{"compound": "amorphous Ta2O5 with 4.7 OH per 100 Å² of surface", "system": "reaction O-[C3H9Si]* + HfCl4 → O-HfCl3* + [C3H9Si]Cl at a full inhibitor layer of (dimethylamino)trimethylsilane (bound by SiMe3(NMe2) + H* → SiC3H9* + C2H7N; 3.9 per nm²), less one molecule per cell,, at a gas pressure of 10 Pa, in a 1.27 nm² simulation cell", "method": "transition-state theory on optB88-vdW//r²SCAN+rVV10", "remark": "not checked against measurements; one patch of a glass that a learned potential made; the slab has a lower form; with estimated vibrations", "lg(r_net / s⁻¹) per site, competing pathways excluded, T = 150 °C": -14.9, "lg(r_net / s⁻¹) per site, competing pathways excluded, T = 250 °C": -12.1, "lg(r_net / s⁻¹) per site, competing pathways excluded, T = 350 °C": -10.2}
{"compound": "clean (111) surface of copper", "system": "reaction [CH3S]* + Hf(NMe2)4 → NMe2* + [CH3S]Hf(NMe2)3 (Hf(NMe2)4 = tetrakis(dimethylamido)hafnium) at a full inhibitor layer of methanethiol (bound by MeSH → CH3S* + ½ H2; 6.1 per nm²), at a gas pressure of 10 Pa, in a 1.48 nm² simulation cell", "method": "transition-state theory on optB88-vdW//r²SCAN+rVV10", "remark": "not checked against measurements; a lower path may exist; an unconfirmed saddle; the separated products may be too high; with estimated vibrations", "lg(r_net / s⁻¹) per site, competing pathways excluded, T = 150 °C": -24.7, "lg(r_net / s⁻¹) per site, competing pathways excluded, T = 250 °C": -21.0, "lg(r_net / s⁻¹) per site, competing pathways excluded, T = 350 °C": -18.5}
{"compound": "amorphous HfO2 with 6.7 OH per nm²", "system": "reaction [C5H7O2]* + HfCp2Me2 → Me* + [C5H7O2]Hf(C5H5)2Me* (HfCp2Me2 = bis(cyclopentadienyl)dimethylhafnium) at a full inhibitor layer of acetylacetone (enol) (bound by Hacac + OH* → C5H7O2* + H2O; 3.3 per nm²), 1.19 nm² cell, gas at 10 Pa", "method": "transition-state theory on rev-vdW-DF2//r²SCAN+rVV10", "remark": "not checked against measurements; a higher saddle may lie on the way; a product has no bond to the surface, and might desorb; an unconfirmed saddle; one patch of a glass that a learned potential made; the product can fall back, so it assumes a further step that takes 1 s; with estimated vibrations", "lg(r_net / s⁻¹) per site, competing pathways excluded, T = 150 °C": -18.6, "lg(r_net / s⁻¹) per site, competing pathways excluded, T = 250 °C": -15.9, "lg(r_net / s⁻¹) per site, competing pathways excluded, T = 350 °C": -15.6}
{"compound": "bare TiN(100) slab", "system": "reaction [C4H9S]* + Mo(C6H6)2 → [C4H9S]Mo(C6H6)* + C6H6 at a full inhibitor layer of butanethiol (bound by BuSH → C4H9S* + ½ H2; 5.6 per nm²), at a gas pressure of 10 Pa, in a 1.78 nm² simulation cell", "method": "transition-state theory on optB88-vdW//r²SCAN+rVV10", "remark": "not checked against measurements; a structure isn't fully relaxed; from a constrained structure, not a true saddle; its electronic state is in doubt; the final products' energy is unknown; the reference layer relaxed to a lower form; with estimated vibrations", "lg(r_net / s⁻¹) per site, competing pathways excluded, T = 150 °C": -63.2, "lg(r_net / s⁻¹) per site, competing pathways excluded, T = 250 °C": -51.1, "lg(r_net / s⁻¹) per site, competing pathways excluded, T = 350 °C": -42.8}